Simulation summary

wurtzite GaN co-doped with Sr (25% of cation sites) and Zr (25% of cation sites), cell and ions relaxed to zero stress, one Ga24Sr12Zr12N48 SQS cell, single ferroelectric domain by DFT (LDA) (remark: not checked against measurements) -> stiffness coefficient C11 180 GPa, stiffness coefficient C12 107 GPa, stiffness coefficient C13 90 GPa, stiffness coefficient C33 155 GPa, stiffness coefficient C44 51 GPa
freestanding HfO2 membrane with (-101) faces and 8 cation layers, derived from the monoclinic P21/c polymorph, with 3 adsorbed H2O per face in a 35 Å² surface unit cell by r²SCAN+rVV10 (remark: not checked against measurements; sensitive to the arrangement of H) -> ECN of cation layer 7 from the higher-vacuum-level face 6.6, ECN of cation layer 8 from the higher-vacuum-level face 6.6
reaction Rh(acac)(CO)2(g) + 27/2 H2O2(g) → Rh(s) + 7 CO2(g) + 17 H2O(g), acac: acetylacetonate by optB88-vdW//rev-vdW-DF2 (remark: this method missed its lab check, putting depositions too far uphill) -> E_elec(products) − E_elec(reactants) -42.08 eV, Gibbs free energy change at 200 °C for gaseous reactants and products each at 1 bar -48.33 eV, Gibbs free energy change at 300 °C for gaseous reactants and products each at 1 bar -49.56 eV, Gibbs free energy change at 400 °C for gaseous reactants and products each at 1 bar -50.76 eV
reaction Ru(CO)(PF3)(g) + e⁻ → Ru(CO)⁻(g) + PF3(g) by ωB97M-V//ωB97X-D3(BJ) (remark: not checked against measurements; a ground state's spin is unsure) -> thermodynamic threshold energy at 0 K 0.59 eV
α-quartz SiO2(0001) with 9.7 F per nm², etch step (*O)SiF3 + HF(g) → *OH + SiF4(g) (HF breaking the last Si-O back bond; once the site has reacted with 1 HF), 1.44 nm² cell by transition-state theory on RPBE//r²SCAN+rVV10 (remark: r2SCAN+rVV10 missed its lab check on barriers) -> base-10 logarithm of the reaction rate in s⁻¹ per unoccupied site, starting from the gaseous reactant at 1 Torr and 25 °C -19.7, base-10 logarithm of the reaction rate in s⁻¹ per unoccupied site, starting from the gaseous reactant at 1 Torr and 250 °C -10.4, base-10 logarithm of the reaction rate in s⁻¹ per unoccupied site, starting from the gaseous reactant at 1 Torr and 600 °C -5.5
Ru(CH3NC(CH3)NCH2) adsorbed on Ru(10-15) by rev-vdW-DF2 (remark: this method missed its lab check) -> E_f (vs. Ru(s), CH4(g), NH3(g), H2(g)) 2.86 eV
the gas-phase dissociation ZrCl3(NHtBu) → ZrCl2(NHtBu) + Cl by B2GP-PLYP-D3(BJ)//ωB97X-D3(BJ) (remark: not checked against measurements) -> bond dissociation energy at 0 K 5.08 eV
diamond-cubic Ge in Fd-3m, Tc on Ge's site, at the measured lattice, charge -1, atom: Ge with 1 Tc at 2.38 Å and 3 Ge at 2.46 Å, 2.4 Å from the defect by PBEsol ΔSCF on r²SCAN geometries (remark: such values missed their lab check; one k-point can split like atoms by about 0.3 eV) -> ΔBE(Ge 2p) vs. defect-free bulk -0.71 eV